| crystal | system | theory | remark | result |
|---|---|---|---|---|
| reaction N2H4* + F* → NH2NH* + HF* on Rh(111) precovered with 9.9 F per nm² | cell cross-section 1.01 nm^2 | RPBE//rev-vdW-DF2 | an adsorbed state may be short-lived | reverse activation energy relative to the separately adsorbed products 0.66 eV |
| formation of CHOH* and O* from HCOOH* on the Ru(0001) slab with Cp preadsorbed at a surface density of 1.3 nm⁻² | cell cross-section 1.59 nm^2 | optB88-vdW//rev-vdW-DF2 | the same calculation in rev-vdW-DF2 missed its lab check on clean surfaces' barriers; an adsorbed state may be short-lived | reverse activation energy relative to the separately adsorbed products 1.36 eV |
| fragmentation of adsorbed SiH3Cl into adsorbed SiH3 and one chlorine adatom on the Si-terminated (111) face of C54 TiSi2 precovered with iodine at an areal density of 5.9 atoms/nm² | cell cross-section 1.36 nm^2 | RPBE//rev-vdW-DF2 | the surface itself rearranges; the layer has a lower arrangement that the search missed; the path may rise further; only an estimate, as no saddle converged | reverse activation energy relative to the separately adsorbed products 0.58 eV |
| bond-breaking step CH3OH* → CH2OH* + H* on chlorine-precovered iridium (111), 7.8 Cl nm⁻² | cell cross-section 1.03 nm^2 | RPBE//rev-vdW-DF2 | the layer rearranges into a higher form than its reference, and a lower one may exist; the barrier may be too high, as the path starts above the reactants' lowest state; the search may have missed a lower arrangement of the layer | reverse activation energy relative to the separately adsorbed products 0.34 eV |
| the reaction SiH3Cl* → SiH3* + Cl* on Si-terminated NbSi2(10-12) precovered with 7.8 CH3O per nm² | 1.53 nm² cell | r2SCAN+rVV10//rev-vdW-DF2 | the same calculation in rev-vdW-DF2 missed its lab check on clean surfaces' barriers; the surface itself rearranges; the layer rearranges into a higher form than its reference, and a lower one may exist; the saddle has no imaginary mode on a rigid slab; the barrier may be too low, as DFT didn't follow the whole path | reverse activation energy relative to the separately adsorbed products 1.51 eV |
| reaction Si2H6* → 2 SiH3* on Si-terminated tetragonal MoSi2(112) precovered with 4.8 Cl per nm² | cell cross-section 1.24 nm^2 | RPBE//rev-vdW-DF2 | the surface itself rearranges; the layer rearranges into a higher form than its reference, and a lower one may exist; DFT didn't follow the whole path; further bonds break past the saddle | reverse activation energy relative to the separately adsorbed products 1.28 eV; E_TS − E(gas-phase reactant) 2.04 eV; transition-state energy relative to that on the clean surface, both referenced to the gas phase 1.10 eV |
| the reaction Si3H8* → SiH3SiH2* + SiH3* on Si-terminated Mo3Si(110) precovered with 8.9 Cl per nm² | 1.35 nm² cell | RPBE//rev-vdW-DF2 | the layer rearranges into a higher form than its reference, and a lower one may exist; DFT didn't follow the whole path | reverse activation energy relative to the separately adsorbed products 0.85 eV; E_TS − E(gas-phase reactant) 4.14 eV |
| reaction AlH(CH3)2* → AlH(CH3)* + CH3* on Al/Sc-terminated Al3Sc(111) precovered with 8.6 Cl per nm² | cell cross-section 1.16 nm^2 | r2SCAN+rVV10//rev-vdW-DF2 | the same calculation in rev-vdW-DF2 missed its lab check on clean surfaces' barriers; an adsorbed state may be short-lived | reverse activation energy relative to the separately adsorbed products 1.25 eV |